Compound, Symmetry, Method, Remark, ΔHf [eV/atom]
Cu3AsSe3S, No. 160, r2SCAN, -, -0.21
Al3As2Sb, P63mc, PBEsol, -, -0.29
barium gold oxide BaAuO2, No. 12, MACE-MPA-0 (machine-learned potential), -, -1.57
vanadium telluride VTe2, No. 186, SevenNet-l3i5 (machine-learned potential), doubtful: it includes the strain energy of another functional's geometry, -0.32
BeCd4Se2Te3, No. 8, SevenNet-l3i5 (machine-learned potential), -, -0.51
Lu2SiSe, No. 123, r2SCAN, -, -1.38
calcium magnesium oxide CaMgO2, No. 129, r2SCAN, -, -2.90
ScPO4, Cmmm, PBEsol, doubtful: two programs disagree under PBEsol, -2.56
TlGaCl2F4, No. 12, rev-vdW-DF2, doubtful: it includes the strain energy of another functional's geometry, -1.81
cadmium zinc oxide Cd2Zn3O5, No. 8, r2SCAN+rVV10, -, -1.46
Cu2AsTe, No. 187, SCAN, -, 0.04
potassium thallium copper chloride KTlCu2Cl4, No. 23, PBEsol, -, -0.96
V-Fe-Co-Zn compound VFeCoZn, No. 216, PBEsol, -, -0.18
MgNbGa2, P4/mmm, LAK, -, -0.23
lead magnesium selenide PbMgSe2, No. 160, rVV10, -, -0.82
MoSi2C3, P63mc, HSE06, -, 0.13